Simulation summary

* pair of neutral Ga atoms in vacuum, lowest state found, impact parameter b = 0, vs. E<sub>cm</sub>: scalar-relativistic PBE0 (remark: not checked against measurements) distance of closest approach at 1 eV 1.849 Å, distance of closest approach at 3 eV 1.721 Å, distance of closest approach at 10 eV 1.502 Å, distance of closest approach at 30 eV 1.262 Å, distance of closest approach at 100 eV 1.005 Å, distance of closest approach at 300 eV 0.795 Å
* pair of neutral Ga and Cs atoms in vacuum, lowest state found, impact parameter b = 0, vs. E<sub>cm</sub>: scalar-relativistic r²SCAN (remark: not checked against measurements) distance of closest approach at 1 eV 2.324 Å, distance of closest approach at 3 eV 2.106 Å, distance of closest approach at 10 eV 1.791 Å, distance of closest approach at 30 eV 1.484 Å, distance of closest approach at 100 eV 1.157 Å, distance of closest approach at 300 eV 0.900 Å
* an isolated pair of neutral F and Te atoms, lowest electronic state found, head-on collision, by centre-of-mass energy: scalar-relativistic LDA (remark: not checked against measurements) distance of closest approach at 1 eV 1.453 Å, distance of closest approach at 3 eV 1.408 Å, distance of closest approach at 10 eV 1.304 Å, distance of closest approach at 30 eV 1.151 Å, distance of closest approach at 100 eV 0.938 Å, distance of closest approach at 300 eV 0.706 Å
* an isolated pair of neutral Be and Ti atoms, lowest electronic state found, head-on collision, by centre-of-mass energy: scalar-relativistic r²SCAN (remark: not checked against measurements) distance of closest approach at 300 eV 0.4599 Å, distance of closest approach at 1000 eV 0.2834 Å, distance of closest approach at 3000 eV 0.1628 Å
* pair of neutral Ga and Ir atoms in vacuum, lowest state found, impact parameter b = 0, vs. E<sub>cm</sub>: scalar-relativistic LDA (remark: not checked against measurements; lacks spin-orbit coupling, which matters here) distance of closest approach at 1 eV 1.719 Å, distance of closest approach at 3 eV 1.664 Å, distance of closest approach at 10 eV 1.537 Å, distance of closest approach at 30 eV 1.355 Å, distance of closest approach at 100 eV 1.114 Å
* pair of neutral N and Ta atoms in vacuum, lowest state found, impact parameter b = 0, vs. E<sub>cm</sub>: scalar-relativistic CCSD(T) (remark: not checked against measurements; less sure, as one determinant describes the pair poorly) distance of closest approach at 300 eV 0.657 Å
* pair of neutral Ge and Mo atoms in vacuum, lowest state found, impact parameter b = 0, vs. E<sub>cm</sub>: scalar-relativistic ωB97M-V (remark: not checked against measurements) distance of closest approach at 1000 eV 0.617 Å, distance of closest approach at 3000 eV 0.4417 Å
* pair of neutral Mo and Re atoms in vacuum, lowest state found, impact parameter b = 0, vs. E<sub>cm</sub>: scalar-relativistic CCSD(T) (remark: not checked against measurements; lacks spin-orbit coupling, which matters here) distance of closest approach at 1 eV 1.672 Å, distance of closest approach at 3 eV 1.623 Å, distance of closest approach at 10 eV 1.514 Å, distance of closest approach at 30 eV 1.363 Å, distance of closest approach at 100 eV 1.151 Å
* an isolated pair of neutral B and Pt atoms, lowest electronic state found, head-on collision, by centre-of-mass energy: scalar-relativistic MP2 (remark: not checked against measurements; lacks spin-orbit coupling, which matters here) distance of closest approach at 1 eV 1.305 Å, distance of closest approach at 3 eV 1.268 Å, distance of closest approach at 10 eV 1.175 Å, distance of closest approach at 30 eV 1.029 Å, distance of closest approach at 100 eV 0.826 Å
* pair of neutral Be and B atoms in vacuum, lowest state found, impact parameter b = 0, vs. E<sub>cm</sub>: scalar-relativistic CCSD(T) (remark: not checked against measurements) distance of closest approach at 1 eV 1.395 Å, distance of closest approach at 3 eV 1.257 Å, distance of closest approach at 10 eV 1.026 Å, distance of closest approach at 30 eV 0.724 Å, distance of closest approach at 100 eV 0.4484 Å, distance of closest approach at 300 eV 0.2822 Å
* pair of neutral Tc and Os atoms in vacuum, lowest state found, impact parameter b = 0, vs. E<sub>cm</sub>: scalar-relativistic ωB97M-V (remark: not checked against measurements; lacks spin-orbit coupling, which matters here) distance of closest approach at 1 eV 1.709 Å, distance of closest approach at 3 eV 1.652 Å, distance of closest approach at 10 eV 1.532 Å, distance of closest approach at 30 eV 1.373 Å, distance of closest approach at 100 eV 1.160 Å
* pair of neutral F and Xe atoms in vacuum, lowest state found, impact parameter b = 0, vs. E<sub>cm</sub>: scalar-relativistic MP2 (remark: not checked against measurements) distance of closest approach at 1 eV 1.810 Å, distance of closest approach at 3 eV 1.644 Å, distance of closest approach at 10 eV 1.418 Å, distance of closest approach at 30 eV 1.196 Å, distance of closest approach at 100 eV 0.955 Å, distance of closest approach at 300 eV 0.725 Å
* an isolated pair of neutral As and Te atoms, lowest electronic state found, head-on collision, by centre-of-mass energy: scalar-relativistic Hartree-Fock (remark: not checked against measurements) distance of closest approach at 1000 eV 0.667 Å, distance of closest approach at 3000 eV 0.4705 Å
* pair of neutral Ti and Rb atoms in vacuum, lowest state found, impact parameter b = 0, vs. E<sub>cm</sub>: scalar-relativistic LDA (remark: not checked against measurements) distance of closest approach at 1000 eV 0.559 Å, distance of closest approach at 3000 eV 0.3861 Å
* an isolated pair of neutral Tc and Ta atoms, lowest electronic state found, head-on collision, by centre-of-mass energy: scalar-relativistic Hartree-Fock (remark: not checked against measurements) distance of closest approach at 300 eV 0.937 Å, distance of closest approach at 1000 eV 0.710 Å, distance of closest approach at 3000 eV 0.524 Å
* pair of neutral F and V atoms in vacuum, lowest state found, impact parameter b = 0, vs. E<sub>cm</sub>: scalar-relativistic LDA (remark: not checked against measurements) distance of closest approach at 1 eV 1.252 Å, distance of closest approach at 3 eV 1.214 Å, distance of closest approach at 10 eV 1.119 Å, distance of closest approach at 30 eV 0.966 Å, distance of closest approach at 100 eV 0.747 Å, distance of closest approach at 300 eV 0.565 Å
* pair of neutral Y and Pt atoms in vacuum, lowest state found, impact parameter b = 0, vs. E<sub>cm</sub>: scalar-relativistic r²SCAN (remark: not checked against measurements) distance of closest approach at 300 eV 0.953 Å, distance of closest approach at 1000 eV 0.716 Å, distance of closest approach at 3000 eV 0.524 Å
* pair of neutral Nb and Mo atoms in vacuum, lowest state found, impact parameter b = 0, vs. E<sub>cm</sub>: scalar-relativistic ωB97M-V (remark: not checked against measurements) distance of closest approach at 1000 eV 0.666 Å, distance of closest approach at 3000 eV 0.4729 Å
* pair of neutral Cu and Rb atoms in vacuum, lowest state found, impact parameter b = 0, vs. E<sub>cm</sub>: scalar-relativistic MP2 (remark: not checked against measurements) distance of closest approach at 1000 eV 0.595 Å, distance of closest approach at 3000 eV 0.4132 Å
* pair of neutral Li and Zn atoms in vacuum, lowest state found, impact parameter b = 0, vs. E<sub>cm</sub>: scalar-relativistic LDA (remark: not checked against measurements) distance of closest approach at 1 eV 1.853 Å, distance of closest approach at 3 eV 1.536 Å, distance of closest approach at 10 eV 1.168 Å, distance of closest approach at 30 eV 0.880 Å, distance of closest approach at 100 eV 0.633 Å, distance of closest approach at 300 eV 0.432 Å
* pair of neutral K and Co atoms in vacuum, lowest state found, impact parameter b = 0, vs. E<sub>cm</sub>: scalar-relativistic r²SCAN (remark: not checked against measurements) distance of closest approach at 300 eV 0.692 Å, distance of closest approach at 1000 eV 0.4968 Å, distance of closest approach at 3000 eV 0.3316 Å
* pair of neutral Sn and Hf atoms in vacuum, lowest state found, impact parameter b = 0, vs. E<sub>cm</sub>: scalar-relativistic Hartree-Fock (remark: not checked against measurements) distance of closest approach at 300 eV 0.982 Å, distance of closest approach at 1000 eV 0.735 Å, distance of closest approach at 3000 eV 0.541 Å
* pair of neutral Co and Pb atoms in vacuum, lowest state found, impact parameter b = 0, vs. E<sub>cm</sub>: scalar-relativistic CCSD(T) (remark: not checked against measurements; lacks spin-orbit coupling, which matters here; less sure, as one determinant describes the pair poorly) distance of closest approach at 1 eV 1.957 Å, distance of closest approach at 3 eV 1.849 Å, distance of closest approach at 10 eV 1.653 Å
* an isolated pair of neutral Sb and Hf atoms, lowest electronic state found, head-on collision, by centre-of-mass energy: scalar-relativistic LDA (remark: not checked against measurements; lacks spin-orbit coupling, which matters here) distance of closest approach at 1 eV 1.956 Å, distance of closest approach at 3 eV 1.892 Å, distance of closest approach at 10 eV 1.741 Å, distance of closest approach at 30 eV 1.521 Å, distance of closest approach at 100 eV 1.238 Å